DFT results

DFT-r2SCAN gives a Zn atom (bonded to 4 O; to 5 O without the defect; 2.36 Å from the defect) at an O vacancy (charge +2; the missing O was bonded to 2 In and 2 Zn; nearest metals In at 2.4 Å, Zn at 2.4 Å, In at 2.4 Å, Zn at 2.5 Å and Zn at 3.2 Å) in amorphous InGaZnO₄ quenched at 270 K/ps (remark: such values missed their lab check; a learned potential made the glass) a quadrupole coupling C_Q of ⁶⁷Zn of 20.2 MHz and a field-gradient asymmetry η of 0.39.